First-principles data

| formula | symmetry | case | measured | method | formation enthalpy [eV atom⁻¹] |
|---|---|---|---|---|---|
| NaFeO2 | Pna21 | - | formation enthalpy = -698.3 kJ/mol (orthorhombic, 298 K) | hybrid DFT (HSE06) | -1.80 |
| CrRh3O6 | Pc | - | - | r2SCAN+U | -1.30 |
| V2(PO4)F | I4_1/amd | - | - | r2SCAN+U | -2.56 |
| CuAl3O6 | Pc | - | - | DFT (r2SCAN) | -2.60 |
| In2SnS5 | P-1 | - | - | r2SCAN+rVV10 | -0.66 |
| Nb5ZnGa3 | P63/mcm | no spin | - | r2SCAN+rVV10 | -0.37 |
| PdTeO4 | P2/m | - | - | r2SCAN+rVV10 | -0.78 |
| Ca4NiO5 | C2/m | - | - | r2SCAN+U | -2.82 |
| YGa4N5 | Pmn2_1 | - | - | DFT (r2SCAN) | -0.83 |
| Ni7Mn23O40 | C2 | - | - | r2SCAN+U | -1.87 |
| LaCo2AlO5 | P1 | - | - | r2SCAN+U | -2.56 |
| NaCo2F6 | P312 | - | - | r2SCAN+U | -2.39 |
| ScMnInBi3 | P2 | - | - | r2SCAN+rVV10 | -0.17 |
| W3Ge2 | C2/m | - | - | DFT (r2SCAN) | 0.11 |
| KGe3N3 | C2/m | - | - | DFT (r2SCAN) | -0.07 |
| BiRhRuO6 | P21/c | - | - | r2SCAN+rVV10 | -1.12 |
| Ba3GaTiN4 | P2_1/c | - | - | DFT (r2SCAN) | -0.98 |
| Mo3PN4 | P3m1 | - | - | r2SCAN+rVV10 | -0.60 |
| NbSeF2 | Cmmm | - | - | DFT (r2SCAN) | -2.38 |
| TaNb4Fe4Ge4 | I4/m | - | - | DFT (r2SCAN) | -0.36 |
| tetragonal Zn2TiO4 | - | - | formation enthalpy = -1649.8 kJ/mol (tetragonal, 298 K) | DFT (r2SCAN) | -2.36 |
| AgTiVO5 | C2/m | - | - | DFT (r2SCAN) | -2.38 |
| NaSrAuHgAs2 | Pmma | - | - | DFT-PBEsol | -0.56 |
| SnOF2 | Immm | - | - | hybrid DFT (HSE06) | -2.10 |
| CoSnSi2 | P-1 | - | - | DFT (r2SCAN) | -0.23 |
| La3Th4Ga3 | P6_3mc | - | - | DFT (r2SCAN) | -0.35 |
| Ga2AlB3 | P-1 | no spin | - | DFT (r2SCAN) | 0.07 |
| Li4InO2 | C2/m | - | - | DFT (r2SCAN) | -1.56 |
| Y6CrGe | C2/m | - | - | DFT (r2SCAN) | -0.23 |
| Ba2ReO4 | I4/mmm | - | - | hybrid DFT (HSE06) | -2.32 |
| Cu3Zn2O5 | P2/m | - | - | DFT (r2SCAN) | -1.05 |
| ScTi4Al15 | I4/m | - | - | DFT (r2SCAN) | -0.41 |